## LiNbO3-type MgSnO3
r2SCAN results
elastic constant (C11): 314 GPa
elastic constant (C12): 121 GPa
elastic constant (C13): 107 GPa
elastic constant (C33): 288 GPa
elastic constant (C44): 102 GPa
elastic constant (C14): 2.4 GPa

## RhHf2N2 (I4/mmm, #139)
PBEsol with spin–orbit coupling results
resistivity rise at 300 K: 0.40 % per K
resistivity at 77 K: 2.1 μΩ cm
resistivity of 8nm wire along best of three axes at 300 K: 17 μΩ cm
current weighted mean free path at 300 K: 9.1 nm
Drude lifetime at 300 K: 11 fs
electronic thermal conductivity by Wiedemann Franz at 300 K: 48 W/(m K)

## Ca2P2S6 (P21/c, #14), electrons as charge carriers
r²SCAN with spin–orbit coupling results
Seebeck coefficient at 900 K (doping 1e+18 per cm³): -775 μV/K
Seebeck coefficient at 900 K (doping 1e+19 per cm³): -576 μV/K
Seebeck coefficient at 900 K (doping 1e+20 per cm³): -379 μV/K
Seebeck coefficient at 900 K (doping 1e+21 per cm³): -186 μV/K

## CdIn4P4S (R3m)
r²SCAN+rVV10 and r²SCAN results
largest longitudinal e: 0.16 C/m²
largest longitudinal d: 1.8 pC/N
largest shear d: 2.8 pC/N
size of hydrostatic d: 0.3 pC/N
largest longitudinal g: 16.6 mV m/N
largest thickness coupling k2: 0.2 %

## Hf2V3Ir (R-3m, #166)
PBEsol with spin–orbit coupling results
superconducting temperature at other mu star (0.10): 0.00 K
superconducting temperature at other mu star (0.16): 0.00 K

## KCdCl3 (Pnma, #62)
r²SCAN+rVV10 results
rms displacement along one axis at 0 K (K): 0.067 Å
rms displacement along one axis at 0 K (Cd): 0.046 Å
rms displacement along one axis at 0 K (Cl): 0.061 Å

## SrAu2SnSe4 (I222, #23)
r2SCAN results
refractive indices for light polarised (along a): 2.978
refractive indices for light polarised (along b): 2.469
refractive indices for light polarised (along c): 2.770

## rock-salt YSb (Fm-3m)
r²SCAN+rVV10 results
highest phonon frequency: 193 cm-1
mean phonon frequency: 127 cm-1
Debye temperature of the mean phonon frequency: 243 K
widest phonon gap: 0 cm-1
zero point energy: 23.6 meV/atom
isochoric specific heat at 298 K: 0.229 J/(g K)

## LiH2C5O4 (P-1), electrons
HSE06 with spin–orbit coupling results
remark: The electrons are so heavy that they may hop rather than move in bands, which the calculation assumes
Seebeck coefficient at 900 K (doping 1e+18 per cm³): -762 μV/K
Seebeck coefficient at 900 K (doping 1e+19 per cm³): -563 μV/K
Seebeck coefficient at 900 K (doping 1e+20 per cm³): -364 μV/K
Seebeck coefficient at 900 K (doping 1e+21 per cm³): -156 μV/K

## Sr4PtO6 (R-3c)
r2SCAN results
isochoric specific heat at 298 K: 0.359 J/(g K)

## AgGaO2 (Pna21, #33)
r2SCAN results
highest polar longitudinal frequency: 762 cm-1

## ordered GaSb0.25As0.75 (P-43m, #215), temperature: 600 K
r²SCAN+rVV10 results
frequency below which heat is carried (50%): 50 cm-1
frequency below which heat is carried (90%): 118 cm-1